Calculated properties

We ran r2SCAN meta-GGA on Ba2F8Hf [Cm] and found that its number of electrons in occupied 5p states per Ba atom is 5.9, its centre of gravity of the occupied Ba 5p states with respect to the top of the valence band is -8.27 eV, its number of electrons in occupied 5d states per Hf atom is 1.4, its centre of gravity of the occupied Hf 5d states with respect to the top of the valence band is -3.03 eV, its number of electrons in occupied 2p states per F atom is 5.7 and its centre of gravity of the occupied F 2p states with respect to the top of the valence band is -1.45 eV.

When NbMoRu [P4/nmm] is calculated with r2SCAN meta-GGA, the reflectance at 450 nm is 64 %, the reflectance at 550 nm is 64 %, the reflectance at 633 nm is 66 % and the reflectance at 650 nm is 66 %.

When GdGaGe2O7 [P21/c] is calculated with r2SCAN meta-GGA, the number of electrons in occupied 2p states per O atom is 5.0 and the centre of gravity of the occupied O 2p states with respect to the top of the valence band is -2.26 eV.

We ran r2SCAN meta-GGA on Fe5Mn2V [I4/mmm] and found that its ε″ (interband, 0.5 eV) is 53, its ε″ (interband, 0.75 eV) is 52, its ε″ (interband, 1 eV) is 49, its ε″ (interband, 1.25 eV) is 40, its ε″ (interband, 1.5 eV) is 29 and its ε″ (interband, 2 eV) is 23.

When KLiCrCl6 [C2] is calculated with r2SCAN+U+rVV10, the electron band mass is 7.50 m_e.

We ran r2SCAN meta-GGA on InSe4Sr2 [P-1] and found that its electronic band gap at the r2SCAN level without SOC is 1.21 eV.

We ran r2SCAN meta-GGA on LiScTl2 [P4/mmm] and found that its ε″ (interband, 0.5 eV) is 13, its ε″ (interband, 0.75 eV) is 18, its ε″ (interband, 1 eV) is 22, its ε″ (interband, 1.25 eV) is 25, its ε″ (interband, 1.5 eV) is 32 and its ε″ (interband, 2 eV) is 25.

We ran r2SCAN meta-GGA on BaO9Ru3 [P21/m] and found that its D(E_F) is 0.36 per eV per atom.

When CuIr3Sb4Sr2 [P-4m2] is calculated with r2SCAN meta-GGA, the partial DOS of Sr 4d states at E_F per eV and Sr atom is 0.34, the partial DOS of Ir 5d states at E_F per eV and Ir atom is 0.59, the partial DOS of Cu 3d states at E_F per eV and Cu atom is 0.14, the partial DOS of Sb 5s states at E_F per eV and Sb atom is 0.038 and the partial DOS of Sb 5p states at E_F per eV and Sb atom is 0.37.

We ran r2SCAN+rVV10 on CmSbBr6 [C2] and found that its calculated SOC-corrected band gap is 2.68 eV.

We ran r2SCAN+rVV10 on C3HClS3 [P21/c] and found that its elastic constant C11 is 15.6 GPa, its elastic constant C12 is 8.8 GPa, its elastic constant C13 is 8.1 GPa, its elastic constant C22 is 20.0 GPa, its elastic constant C23 is 8.3 GPa and its elastic constant C33 is 25.5 GPa.

When IrSnSrZn [R3m] is calculated with r2SCAN meta-GGA, the formation energy from the elements is -0.46 eV/atom.